DFT-HSE06 run on beta-silicon nitride (P6₃/m), carbon dopant on a silicon site, charge -3, spin 1/2, about C1 symmetry, nucleus: Si with 4 N at 1.72 to 1.77 Å, 2.92 Å from the atom with the most spin (remark: this charge is never the stable one) finished: net spin on the atom (in its Voronoi cell) = 0.015 electrons, net s spin on the atom (in its PAW sphere) = 0.003 electrons, net p spin on the atom (in its PAW sphere) = 0.005 electrons, net d spin on the atom (in its PAW sphere) = 0.003 electrons
r2SCAN on HSE06 geometries run on Si (silicon), tin-vacancy pair (Sn_Si–Va_Si), charge -1, spin 1/2, about C2h symmetry, nucleus: Si with 4 Si at 2.35 to 2.36 Å, 3.89 Å from the atom with the most spin, mean of 4 alike (remark: sensitive to the k-mesh) finished: net spin on the atom (in its Voronoi cell) = 0.017 electrons
r2SCAN on HSE06 geometries run on 3C-silicon carbide (F4̄3m), vacancy-vacancy pair (Va_C–Va_Si), 3C polytype, charge -1, spin 1/2, about Cs symmetry, nucleus: C with 4 Si at 1.88 to 1.91 Å, 2.94 Å from the atom with the most spin finished: net spin on the atom (in its Voronoi cell) = 0.032 electrons
r2SCAN on HSE06 geometries run on m-hafnium oxide, carbon-nitrogen pair (C_O–N_O), charge 0, spin 1/2, on the O site with 4 Hf at a mean 2.20 Å and the O site with 3 Hf at a mean 2.08 Å, about C1 symmetry, nucleus: Hf with 5 O at 2.02 to 2.40 Å, 1 N at 2.09 Å and 1 C at 2.17 Å, 2.17 Å from the atom with the most spin (remark: this charge is never the stable one) finished: net spin on the atom (in its Voronoi cell) = 0.005 electrons
PBEsol on HSE06 geometries run on Si2N2O (Cmc21), P on Si's site next to interstitial H, charge -1, spin 1/2, about C1 symmetry, nucleus: Si with 1 O at 1.62 Å and 3 N at 1.73 to 1.74 Å, 3.11 Å from the atom with the most spin (remark: this charge is never the stable one) finished: net spin on the atom (in its Voronoi cell) = 0.008 electrons
DFT-HSE06 run on α-quartz silica, arsenic-hydrogen pair (As_Si–Hᵢ), charge -1, spin 1/2, about C1 symmetry, nucleus: Si with 4 O at 1.58 to 1.63 Å, 2.94 Å from the atom with the most spin (remark: this charge is never the stable one) finished: net spin on the atom (in its Voronoi cell) = 0.009 electrons, net s spin on the atom (in its PAW sphere) = 0.002 electrons, net p spin on the atom (in its PAW sphere) = 0.004 electrons, net d spin on the atom (in its PAW sphere) = 0.002 electrons
r2SCAN on HSE06 geometries run on zinc-blende Si₀.₅Ge₀.₅, boron-vacancy pair (B_Ge–Va_Si), an ordered alloy, charge -1, spin 1, about C3v symmetry, nucleus: Si with 4 Ge at 2.40 to 2.41 Å, 6.2 Å from the atom with the most spin, mean of 6 alike (remark: the ground state is unsure) finished: net spin on the atom (in its Voronoi cell) = 0.019 electrons
DD-PBE0 on HSE06 geometries run on GaAs (gallium arsenide), nitrogen-vacancy pair (N_As–Va_As), charge 0, spin 1/2, about C1 symmetry, nucleus: Ga with 1 N at 2.07 Å and 2 As at 2.56 Å, with the most spin (remark: this charge is never the stable one) finished: net spin on the atom (in its Voronoi cell) = 0.370 electrons